gaseous Te(NEt2)(OH) (name: (diethylamido)(hydroxo)tellurium) was studied in CCSD(T)//ωB97X-D3(BJ) (remark: not checked against measurements; the ion is at best metastable), where its adiabatic ionisation energy equals 7.39 eV.
Within HSE06 (partly with r²SCAN force constants) + T-matrix, a Se_{N} center in 2H-AlN (net charge +1 e) (remark: not checked against measurements; the defect's scattering is probably a little low; a charged defect's resonance can depend on the cell's size) is found to have a lowest-lying phonon scattering resonance frequency, phase-shift derived, sharp or broad of 3.9 THz.
Within r²SCAN+rVV10, the etch step SF6(g) → F (on 2 Ta) + 4 F (each on 3 Ta) + SF (on 4 Ta) (SF6 breaking its S-F bond) on bare Ta(110) (1.23 nm² cell) is found to have a fluorine-sulfur distance in the transition-state geometry, for the bond that breaks of 1.66 Å and a lower bound on the imaginary frequency of the transition state of 163 1/cm.
Within ωB97M-V/SMD//B3LYP-D4, the aqueous cleavage of the Nb-N bond of NbO(OH)2-NHNbO(OH)2 (a cluster model of the oxidised surface of a nitride of Nb) by HF (3 further explicit waters, etchant at 1 mol/L, a path on which the metal first binds the new group) (remark: this method missed its lab check; in ωB97M-V/SMD it lies below a neighboring minimum, so is no barrier from that side; includes the metal's uptake of water; the metal may hold too few waters; forms with a further bridge, which can be much lower, were left out) is found to have a Gibbs energy ΔG of transition state 2 (transfer of hydrogen) relative to the infinitely separated reactants at 25 °C of -63.8 kJ mol⁻¹.
Within rev-vdW-DF2, the reaction Al(acac)(CH3)2* → Al(acac)(CH3)* + CH3* on Al/Ru-terminated RuAl(110) (acac: acetylacetonate) is found to have a transition-state Al–C bond length for the bond being broken of 2.45 Å, a transition-state imaginary-mode wavenumber with immobile slab atoms, sign dropped of 90 1/cm, a net Bader charge of the adsorbate at the transition state of -0.95 e and a zero-point energy contribution to the forward activation barrier of -0.02 eV.
C on B's site next to a vacancy of N in BN (space group F-43m) (charge +1, spin 1/2, about C3v symmetry, nucleus: N with 4 B at 1.52 to 1.57 Å, 4.09 Å from the atom with the most spin, mean of 3 alike) was studied in DD-PBE0 on HSE06 geometries, where its isotropic ¹⁴N hfcc equals 3.51 MHz, its dipolar hyperfine coupling T of ¹⁴N (A∥ = A_iso + 2T) equals 0.93 MHz, its quadrupolar coupling constant CQ for nitrogen-14 equals 0.26 MHz and its site spin magnetisation (Voronoi-cell integration) equals 0.015 electrons.
An unsupported (111) film with a thickness of 1.78 nm, made of OsSi (space group #221) (21 atomic layers, Si-terminated on both sides, T = 300 K, transport along [1-21]) was studied in PBEsol on rescaled r²SCAN geometries (remark: not checked against measurements), where its ballistic-limit G/W (chemical potential shift Δμ = -0.2 eV) equals 13.3 G₀/nm, its ballistic-limit G/W (chemical potential shift Δμ = -0.1 eV) equals 12.9 G₀/nm, its ballistic-limit G/W (chemical potential shift Δμ = +0.1 eV) equals 9.42 G₀/nm and its ballistic-limit G/W (chemical potential shift Δμ = +0.2 eV) equals 8.63 G₀/nm.
SiBrCH3(ads) → CH3(ads) + SiBr(ads) on W(110) was studied in harmonic transition-state theory on rev-vdW-DF2 (remark: this method missed its lab check on barriers; the path may rise further; only an estimate, as no saddle converged), where its log10 of the rate constant of the forward reaction in s⁻¹ at 200 °C equals 11.1, its log10 of the rate constant of the forward reaction in s⁻¹ at 300 °C equals 11.5, its log10 of the rate constant of the forward reaction in s⁻¹ at 400 °C equals 11.8 and its log10 of the reverse reaction rate per site in s⁻¹ at unit coverages and 300 °C equals -16.5.
Within PBEsol, Zn randomly substituted for Al in Al3Sc (space group #221) (defect-to-lattice-site ratio 5.8:100, corresponding to 8% of the aluminum positions) is found to have a closest Zn···Zn contact of 2.86 Å, a d_min(Zn–Sc) of 2.87 Å, a d_min(Zn–Al) of 2.81 Å, a closest Sc···Sc contact of 4.03 Å, a d_min(Sc–Al) of 2.85 Å and a closest Al···Al contact of 2.83 Å.
Within harmonic transition-state theory on rev-vdW-DF2, SiH3N(CH3)2* → N(CH3)2* + SiH3* on Co-precovered, Si-terminated CoSi2(111) (5.4 Co/nm²) (A = 1.12 nm²) (remark: this method missed its lab check on clean surfaces' barriers; an adsorbed state may be short-lived; it may split as it lands; may be too fast, as any rise to the separated fragments isn't counted) is found to have a log10 of the rate constant of the forward reaction in s⁻¹ at 200 °C of -0.6, a log10 of the rate constant of the forward reaction in s⁻¹ at 300 °C of 1.9 and a log10 of the rate constant of the forward reaction in s⁻¹ at 400 °C of 3.7.
Within rev-vdW-DF2, TaHCp2(NH) adsorbed on N-terminated ε-TaN(10-11) is found to have a q_ads (Bader) of -1.09 e and a Δφ on adsorption at 1.96 nm² per adsorbate of -0.74 eV.
P-vacancy defect near the interface of a pseudomorphically strained In0.5Ga0.5As epilayer on InP(001) (2.3-Å depth into InP relative to interface 1, bonded to 4 In atoms) was studied in HSE06 (remark: one site in one model; one charge is only metastable; this method missed its lab check), where its position of the vertical +3 → +2 level above the top of the valence band of In0.5Ga0.5As equals 0.45 eV, its Franck-Condon relaxation energy in charge state +2 after the vertical transition from +3 equals 0.46 eV and its mass-weighted displacement ΔQ between charge states +3 and +2 equals 7.7 amu^½ Å.
An O atom (bonded to 1 In and 2 Ga; to 3 Ga without the defect; 2.56 Å from the defect) at interstitial H (charge -1; as H on metal; nearest metals Ga at 1.7 Å, Zn at 1.9 Å, Ga at 2.5 Å, Ga at 2.6 Å and Ga at 3.2 Å) in amorphous indium gallium zinc oxide with an atomic ratio of In:Ga:Zn = 1:4:1 was studied in r²SCAN (remark: not checked against measurements; a learned potential made the glass; usually not the lowest form at this charge; without the cell's charged background, about 0.2 eV higher per unit of positive charge; with the core hole its sign may differ), where its initial-state ΔBE(O 1s) vs. the O mean in the defect-free film equals -0.73 eV and its initial-state chemical shift of the O 1s XPS binding energy from the same atom's defect-free value equals -0.23 eV.
The reaction N-SiCl3* + NH2 → N-SiCl2(NH2)* + Cl (ligand's substitution by a radical; following N-H* + SiCl4 → N-SiCl3* + HCl; the grafted Si is bonded to one NH of the surface) on beta-Si3N4 (0001) surface, 6.0 NH2/nm² + 6.0 NH/nm² (surface supercell of 1.50 nm²) was studied in transition-state theory on HSE06-D3(BJ)//r²SCAN+rVV10 (remark: not checked against measurements; its electronic state is in doubt), where its log10 kIS→TS (k in s⁻¹, IS = start of the path) at 300 °C equals 7.7 and its log10 kIS→TS (k in s⁻¹, IS = start of the path) at 400 °C equals 8.2.
Within RPBE//rev-vdW-DF2, RhCl(PF3)2* → RhCl(PF3)* + PF3* on Rh(111) precovered with 11.4 Al atoms/nm² (A = 1.57 nm²) (remark: the surface itself rearranges; counts from the reactant's rearranged layer; the top may be too high, as its layer is in a higher form than the reactant's; the search may have missed a lower arrangement of the layer) is found to have a transition-state energy referenced to the vapour-phase reactant of -2.17 eV.
Within rev-vdW-DF2, HCO on Mo(110) with 7.1 preadsorbed CO per nm² (A = 1.12 nm²) (remark: the layer rearranges into a higher form than its reference, and a lower one may exist) is found to have a nearest surface Mo distance from adsorbate C of 2.16 Å, a nearest surface Mo distance from adsorbate O of 2.10 Å, a d_C–H of the adsorbed species of 1.10 Å and a d_C–O of the adsorbed species of 1.40 Å.
interstitial H near the interface of amorphous HfO2 on amorphous SiO2 (1.8 Å into the amorphous HfO2 from interface 1, bonded to 1 O at charge +1, bonded to 2 Hf at charge -1) was studied in TASK (remark: one site in one model; shallow levels aren't counted; its depth differs with its charge), where its lowest-formation-energy charge state with the Fermi level at the valence band edge of amorphous HfO2 equals 1 e and its charge state of lowest formation energy at the conduction band minimum of amorphous HfO2 equals -1 e.
Within TASK on r²SCAN+rVV10 geometries, ferroelectric orthorhombic (Pca2_1) Hf0.5Zr0.5O2(001) sandwiched between short-circuited Si-terminated CoSi2(001) electrodes (8 cation planes thick, ordered alloy, fluorite-type CoSi2 strained to fit the film, abrupt single-domain model, polarization counted from cubic fluorite, with 1/2 O added for each outermost cation at its top interface, polarized away from the top interface) (remark: not checked against measurements; the electrode is strained by up to 5.1%) is found to have a change in conduction band offset at the top electrode relative to the stoichiometric interface of 1.14 eV.
Within HISS, a Fe_{Ti} center in anatase TiO2 (spin-polarized, total moment 5 μB at charge state -1 and 4 μB at charge state -2) (remark: such values missed their lab check) is found to have a vertical absorption energy for exciting an electron from the defect at charge -2 to the conduction band of 1.34 eV.
Within r²SCAN ΔSCF, an In atom (with a share of the trapped electrons; neighbours O at 2.09, 2.19, 2.23 and 2.26 Å; nearest metal Zn at 2.94 Å; 1.9 Å from the defect) at an O vacancy (charge 0; the missing O was bonded to 1 In and 2 Zn; nearest metals Zn at 1.6 Å, Zn at 1.6 Å, In at 1.9 Å, Zn at 3.3 Å and Zn at 3.4 Å) in non-crystalline In-Zn oxide of metal composition In:Zn = 1:2 (remark: not checked against measurements; a learned potential made the glass) is found to have an EB(In 3d) − ⟨EB(In 3d, defect-free film)⟩ of 0.09 eV.
Within RPBE ΔSCF on r²SCAN+rVV10 geometries, a Mo atom (in Cl2Mo; bonded to 2 Cl, and to 4 Co of the surface) of the adsorbed product of the step MoCl3* → MoCl2* + Cl* (earlier: MoCl5 dissociates at its bond to Cl, then the fragment gives Cl to the face) on adsorbate-free Co (0001) facet (surface coverage 1.19 nm⁻²) (remark: not checked against measurements; the product may have lower forms; about the mean of a spin-split line; less sure for a transition metal in a compound) is found to have a Mo 3d5/2 core-level shift vs. Mo bonded to 6 C in gaseous molybdenum hexacarbonyl (adsorbate-free surface work function added) of -1.91 eV.
a short-circuited Ir(001)/PbZr0.5Ti0.5O3(001)/Ir(001) capacitor with a tetragonal P4mm film (17 cation planes thick, ending in (Zr,Ti)O2, ordered alloy, fcc Ir strained to fit the film, abrupt single-domain model, at the interface that the polarization points away from) was studied in r²SCAN+rVV10 (remark: not checked against measurements), where its Ti(film)–Ir(electrode) contacts per unit interface area equals 12.6 per nm², its minimum distance between Ti in the film and Ir in the electrode equals 3.10 Å and its average length of interfacial contacts between Ti atoms of the film and Ir atoms of the electrode equals 3.10 Å.
the intermediate in the aqueous oxidation of the Si-Si bond of SiF3-SiH2BH3⁻ (a cluster model of boron-doped silicon) by H2O2 (3 further explicit waters, etchant at 1 mol/L, multistep oxidation; at this point: adduct) was studied in ωB97M-V/SMD//B3LYP-D4, where its WBI of the Si–Si bond to the leaving group equals 0.90, its IAO partial charge of the central Si equals 1.60 e, its intrinsic atomic orbital (IAO) charge of the departing silicon equals 0.24 e and its Wiberg bond order of the new Si–O bond equals 0.43.
Within HSE06 ΔSCF on r²SCAN+rVV10 geometries, a C atom (bonded to 3 H and Al; one of 2 alike) of intact adsorbed AlMe2Cl on amorphous Si2N2O surface with NH2, OH and NH densities of 1.7, 3.4 and 3.4 nm⁻², respectively (surface coverage 0.85 nm⁻²) (remark: its lab check passed, but had no case like this; one small patch, and a learned potential made the glass; the surface is metastable, as it has a lower form) is found to have an EB(C 1s) (adsorbate-free surface E_vac = 0, calibrated to one experimental line) of 287.98 eV.